[scalar-relativistic MP2] isolated W⁰–Tl⁰ atom pair, lowest electronic state found, classical scattering by the repulsive part of the potential, by centre-of-mass energy (remark: not checked against measurements; less sure, as one determinant describes the pair poorly): momentum-transfer cross section at 100 eV = 5.89 Å², momentum-transfer cross section at 300 eV = 3.84 Å²
[HISS] H2O impurity (one molecule, intact or as two OH) in amorphous 3:2:1 In-Ga-Zn oxide, at a site beside a void where it rests at charge 0 as two hydroxyls, with O bonded to Ga at 1.92 Å, In at 2.19 Å, In at 2.40 Å, and O bonded to In at 2.07 Å, In at 2.13 Å, Fermi level at the conduction band minimum, against water vapour (remark: a learned potential made the glass; not checked against measurements, and a related check on crystals missed; without dispersion; one site in one model): formation energy of the defect in the 0 charge state = -1.30 eV
[DFT-r2SCAN] amorphous InGaZnO4 (cooled at 3 K/ps), O atom (bonded to 1 In, 1 Ga and 1 Zn; 3.11 Å from the defect) at interstitial H (charge -1; as H on metal; nearest metals Zn at 1.6 Å, Zn at 1.7 Å, Ga at 2.7 Å, In at 2.9 Å and In at 3.3 Å) (remark: such values missed their lab check; a learned potential made the glass; usually not the lowest form at this charge): nuclear quadrupole coupling constant C_Q of ¹⁷O = 4.51 MHz, ηQ = 0.39
[ωB97X-D3(BJ)] transition state of the gas-phase ligand exchange Rh(CH2CHCH2)3 + SiH3N(CH3)2 → Rh(CH2CHCH2)2(N(CH3)2) + SiH3CH2CHCH2, singlet path, step 2 of 2: unsigned imaginary frequency νi = 42 cm^-1, sum of Hirshfeld atomic charges Σq over the fragment from reactant 1 = 0.21 e
[PBEsol on HSE06 geometries] α-aluminum oxide (space group No. 167), Sb replacing Al, charge -1, spin 1/2, about C3 symmetry, nucleus: O with 4 Al at 1.88 to 2.00 Å, 2.93 Å from the atom with the most spin, mean of 3 alike: isotropic hyperfine parameter a for ¹⁷O = -45.5 MHz, ¹⁷O dipolar hyperfine coupling T (A∥ = a_iso + 2T) = -4.80 MHz, ¹⁷O nuclear quadrupole coupling e²Qq/h = 2.15 MHz, Voronoi spin population of the atom = 0.052 electrons
[ωB97M-V//ωB97X-D3(BJ)] gaseous BCl(NH3), name: amminechloroboron: ground-state spin multiplicity (2S + 1) = 1
[r2SCAN+rVV10] polar orthorhombic HfO2 (space group 29) with cation-site Mg at 3.12% and compensating O vacancies on 1.56% of the O sublattice, (001) film at -3% biaxial strain, one quasi-random Hf31MgO63 cell, single domain, axis 1 the long one and 3 along the polarization as counted from fluorite (remark: not checked against measurements): stiffness matrix element C11 = 486 GPa, stiffness matrix element C22 = 413 GPa, stiffness matrix element C33 = 450 GPa, stiffness matrix element C23 = 168 GPa, stiffness matrix element C13 = 154 GPa, stiffness matrix element C12 = 226 GPa
[rev-vdW-DF2//r2SCAN+rVV10] clean Ga-adatom GaN(000-1)-(2×2) surface, neutral B atom on Ga's site, 1.05 nm² cell (remark: r2SCAN+rVV10 missed its lab check): segregation energy from the sixth atomic layer to an adatom's place (negative if favourable) = -0.30 eV, 6th-to-2nd-layer segregation energy, negative when segregation is favoured = -0.75 eV, E_seg, 6th → 4th layer (negative if favorable) = -0.23 eV
[transition-state theory on ωB97M-V//r2SCAN+rVV10] dried amorphous SiO2, with strained, exposed Si and 1.4 free OH per nm², Si2H6 adsorbed, 1.45 nm² cell, gas at 10 Pa (remark: not checked against measurements; a lower, reacted state exists; one patch of a glass that a learned potential made; the slab has a lower form): base-10 logarithm of the equilibrium fractional coverage of the intact adsorbate at 250 °C, without reactions = -6.7
[DFT-r2SCAN] wurtzite Al0.83Sc0.17N with In on 12.5% of the cation sites, stress-free, one quasi-random Al34Sc8In6N48 cell, uniform polarization reversal through the layered hexagonal structure (remark: the same calculation in r2SCAN+rVV10 missed its lab check; real films switch at far lower fields): ideal coercive field from the steepest point of the switching energy profile, forward = 24.5 MV/cm, Ec,int from the path's maximum slope, backward direction = 25.3 MV/cm
[ωB97X-D3(BJ)] reactant complex of the gas-phase ligand exchange MoCp(CO)2(NO) + AlCl3 → MoCl(CO)2(NO) + AlCpCl2, singlet: entropy with respect to the infinitely separated reactants (298 K, 1 bar) = -180.8 J/(mol K), oxygen–aluminum interatomic distance for the additional bond joining the reactants = 1.96 Å, MBO of the extra O–Al bond between the two reactants = 0.51, sum of Hirshfeld atomic charges Σq over the fragment from reactant 1 = 0.28 e
[r2SCAN with HSE06 band edges] ordered Ge0.25Si0.75 (space group No. 115), Er replacing Ge, an ordered alloy (remark: this method missed its lab check on levels): 0–0 transition energy for electron capture starting from charge state 0 = 0.73 eV, Franck–Condon relaxation energy on electron trapping by the 0 charge state = 0.11 eV, mean energy of the phonons coupled to electron capture by a center of charge 0 = 24 meV, lower bound to the Huang-Rhys S factor for electron capture at a centre in charge state 0 = 4.6, classical barrier for nonradiative electron capture in the 0 charge state = 0.87 eV, emission FWHM at room temperature for electron capture in charge state 0 = 0.18 eV
[DFT-HSE06] alpha-beryllia, vacancy–vacancy complex (V_Be–V_O), in its lowest form at each charge (remark: its two charges lie on unlike sites or axes; not checked against measurements): (−/2−) CTL above the VBM = 5.86 eV, pressure coefficient of the (-1/-2) transition level relative to the valence band maximum = -3 meV/GPa, d[EC − ε(-1/-2)]/dP = 53 meV/GPa
[DFT-HSE06] monoclinic hafnia (space group No. 14), Ti–vacancy complex (Ti_Hf–V_O), charge -2, spin 1, on the O site with 4 Hf at a mean 2.20 Å, about C1 symmetry, nucleus: Ti with 6 O at 2.13 to 2.29 Å, part of the defect and with the most spin (remark: transition-metal guests' couplings missed their lab check; much of the isotropic part may be the PAW potential's error; the orbital term is left out, and may be large): ⁴⁷Ti principal hyperfine coupling constant (smallest in magnitude) = 27.3 MHz, intermediate-magnitude principal value of the ⁴⁷Ti hyperfine tensor = 29.4 MHz, principal value of A(⁴⁷Ti) with the largest magnitude = 38.0 MHz, a_iso^core(⁴⁷Ti) = 46.8 MHz
[RPBE//rev-vdW-DF2] loss of one H atom from adsorbed CH2CC to the Al/Ni-terminated NiAl(110) surface, leaving CHCC* and H*: Ea from the adsorbed reactant = 1.37 eV
[rev-vdW-DF2//r2SCAN+rVV10] clean InP(110), reaction H2S(g) → SH* + H* (dissociative adsorption; SH goes to the In atom and H to the P atom) at two bonded surface atoms (bare In and bare P), 1.47 nm² cell (remark: not checked against measurements): E(pre-reaction complex) − E(surface) − E(gas-phase reactant) = -0.81 eV, product energy relative to the isolated reactants = -1.04 eV
[ωB97M-V//ωB97X-D3(BJ)] gas-phase DI channel e⁻ + PbOCl2 → 2e⁻ + PbCl2⁺ + O (remark: not checked against measurements): 0 K thermochemical threshold energy = 10.81 eV
[HSE06 on r2SCAN geometries] amorphous Ga-Zn oxide (Ga:Zn = 1:1), O atom (bonded to 1 Ga and 2 Zn; 2.97 Å from the defect) at interstitial H (charge -1; as a hydroxyl; nearest metals Zn at 2.3 Å, Ga at 2.3 Å, Ga at 2.5 Å, Ga at 3.2 Å and Zn at 3.3 Å) (remark: such values missed their lab check; a learned potential made the glass; it may ionize in a larger cell; metals trap two of the electrons, and in HSE06 such forms are almost never as stable as charge +1; includes a lasting rearrangement of the glass; the sign means little, as η is near 1): nuclear quadrupole coupling constant C_Q of ¹⁷O = -4.08 MHz
[DFT-PBEsol] RP Ba3Sn2O7, stress-free, space group I4/mmm, the ideal Ruddlesden-Popper cell's axes a ≤ b (remark: the same calculation in r2SCAN+rVV10 missed its lab check): frequency of the soft mode polarized along a = 119 cm^-1, soft-mode frequency along the b axis = 119 cm^-1, soft-mode wavenumber along c = 144 cm^-1, soft-mode fraction of the ionic dielectric tensor component ε_ion,aa = 0.23, soft-mode fraction of the ionic dielectric constant along b = 0.23, soft-mode dielectric strength normalised to the sum over all polar phonons (E ∥ c) = 0.40
[RPBE//rev-vdW-DF2] reaction cyclo[CH2CHCHCHCHCH]* → C6H6* + H* on Si-terminated tetragonal WSi2(112) (remark: not checked against measurements): energy change of the surface reaction, each species adsorbed on its own = -0.29 eV
[DFT-r2SCAN] amorphous InGaZnO_x (In/Ga/Zn molar ratio 1/2/1), In atom (bonded to 6 O; 3.52 Å from the defect) at an O vacancy holding one H (charge -1; as H on metal; the missing O was bonded to 1 In, 1 Ga and 1 Zn; nearest metals In at 2.0 Å, Zn at 2.1 Å, Ga at 2.6 Å, Ga at 3.2 Å and Zn at 3.5 Å) (remark: such values missed their lab check, which had only other elements; a learned potential made the glass; metals trap two of the electrons, and in HSE06 such forms are almost never as stable as charge +1; includes a lasting rearrangement of the glass; the sign means little, as η is near 1): ¹¹⁵In quadrupolar coupling constant C_Q = -141 MHz, ηQ = 0.95
[PBEsol ΔSCF on r2SCAN+rVV10 geometries] OH-terminated m-ZrO2(-111) (4.5 bridging OH nm⁻²), surface Zr atom (bonded to 6 O, and to Cl of the adsorbate; 1.5 Å below the adsorbate-free surface's top heavy atom) beside reacted SiMe3Cl (split into C3H9Si (on O) and Cl (on Zr)), coverage 0.75 per nm² (remark: its lab check passed, but had no case like this; its calibration, in a metal, may not carry over; other products may be lower; less sure for a transition metal in a compound): zirconium 3d5/2 ionisation energy referred to the adsorbate-free surface's vacuum level after calibration against a single measured line = 185.53 eV
[RPBE ΔSCF on r2SCAN+rVV10 geometries] bare (001) surface of C54-TiSi2, surface Ti atom (bonded to 8 Si, and to I and Hf of the adsorbate; level with the adsorbate-free surface's top heavy atom; one of 2 alike) beside intact adsorbed HfI4, coverage 0.64 per nm² (remark: its lab check passed, but had no case like this; the thin slab distorts; the surface is metastable, as it has a lower form; its calibration, in a metal, may not carry over): Ti 2p3/2 binding energy (referenced to the Fermi level, calibrated to one measured line) = 453.89 eV
[transition-state theory with Eckart tunneling on ωB97M-V//ωB97X-D3(BJ)] gas-phase conversion of MoO2I2 to MoO2(SiH3)I via silylation by SiH4 with release of HI (remark: not checked against measurements): decadic logarithm of the reaction rate constant in cm³ per molecule per second at 100 °C in the high-pressure limit = -35.0, decadic logarithm of the reaction rate constant in cm³ per molecule per second at 200 °C in the high-pressure limit = -30.2, decadic logarithm of the reaction rate constant in cm³ per molecule per second at 300 °C in the high-pressure limit = -27.1, decadic logarithm of the reaction rate constant in cm³ per molecule per second at 400 °C in the high-pressure limit = -24.9
[PBEsol on rescaled r2SCAN geometries] VSi2 (vanadium disilicide) (space group No. 180), free-standing (0001) nanofilm (thickness 0.84 nm), 4 atomic layers, 300 K, current along [11-20] (remark: not checked against measurements): width-normalized ballistic conductance at ΔEF = -0.2 eV = 4.91 G₀/nm, width-normalized ballistic conductance at ΔEF = -0.1 eV = 5.06 G₀/nm, width-normalized ballistic conductance at ΔEF = +0.1 eV = 4.84 G₀/nm, width-normalized ballistic conductance at ΔEF = +0.2 eV = 4.50 G₀/nm
[RPBE//r2SCAN+rVV10] clean Si(001)-(2×1), reaction SiH2(g) → SiH2* (addition to dangling bonds; the Si atom bridges the two sites) at the two atoms of one dimer (bare Ge and bare Ge), 2.36 nm² cell (remark: not checked against measurements; a structure isn't fully relaxed): reaction energy ΔE, separated reactants → product = -2.42 eV
[CCSD(T)//ωB97X-D3(BJ)] the gas-phase ion-pair formation e⁻ + CoOI → CoO⁺ + I⁻ + e⁻ (remark: not checked against measurements): 0 K thermochemical threshold energy = 8.50 eV
[ωB97M-V//ωB97X-D3(BJ)] H loss from SiHCl2Br⁺ to give SiCl2Br⁺ in the gas phase (remark: not checked against measurements): energy change on dissociation at 0 K = 0.82 eV
[DFT-r2SCAN] sinoite (disilicon dinitride oxide), H interstitial defect, charge -1, C1 symmetry: hydrogen–silicon bond distance in the defect center = 1.525 Å, net integrated spin magnetization = 0 Bohr magnetons
[ωB97M-V//ωB97X-D3(BJ)] gas-phase ion-pair formation e⁻ + GaH2(SiMe3) → GaH(SiMe3)⁺ + H⁻ + e⁻ (remark: not checked against measurements): 0 K thermochemical threshold energy = 8.34 eV
[ωB97M-V without VV10//ωB97X-D3(BJ)] gaseous ReBr, name: rhenium monobromide (remark: a ground state's spin is unsure): μ = 2.21 D
[CCSD(T)//ωB97X-D3(BJ)] gas-phase ion-pair formation e⁻ + PhEt → CH2Ph⁺ + CH3⁻ + e⁻, parent molecule: ethylbenzene (remark: not checked against measurements): 0 K thermochemical threshold energy = 10.47 eV